According to DFT (r2SCAN), the (213) surface of Rh2CoSn (I4/mmm) has an E<sub>surf</sub> of 1.67 J/m².
According to vdW-DF3-opt2, HfSe<sub>5</sub> (No. 63) has a theoretical electronic band gap of an unsupported layer of 0.00 eV.
At the derived from HSE06 under pressure (with r2SCAN's cells and pressures) level, CaTi(BO3)2 (R-3) shows a −Δ(E<sub>g</sub>,dir − E<sub>g</sub>) at ΔV/V = +1% (HSE06) of 0.000 meV.
According to PBEsol+DMFT at 600 K with no U on the anions, paramagnetic, Zn<sub>3</sub>MnFe<sub>8</sub>O<sub>16</sub> (No. 115) (double counting: following, bands: pbesol, kelvin: 600) has an E<sub>g</sub> (DMFT, paramagnetic) of 2.42 eV, a DMFT long-time local moment along one axis in the paramagnetic state, maximum over sites of 4.70 Bohr magnetons and a maximum DMFT instantaneous local moment √⟨m_z²⟩ of 4.73 Bohr magnetons.
According to DFT (r2SCAN), Fe<sub>3</sub>Pd<sub>5</sub> (No. 65) has a maximum local magnetic moment of 3.43 Bohr magnetons, a saturation magnetic polarisation J<sub>s</sub> of 1.20 T, an abs((N_↑ − N_↓)/(N_↑ + N_↓)) at E<sub>F</sub> of 56 % and an energy of the lowest non-ferromagnetic order relative to the ferromagnetic state of 25 meV per magnetic atom.
According to r2SCAN+rVV10, the (0001) TlDyS<sub>2</sub> surface (No. 166) (remark: 4f levels left out) has an ionisation energy of 4.49 eV.
According to G₀W₀@HSE06 with spin-orbit coupling, In<sub>2</sub>BiP (No. 122) has an E<sub>inv</sub> (G0W0, negative for inverted bands) of -0.57 eV and a G0W0 class margin of 0.18 eV.
At the DFT (r2SCAN) level, the (110) SrCa<sub>3</sub>Pt surface (No. 65) shows an E<sub>surf</sub> of 0.48 J/m².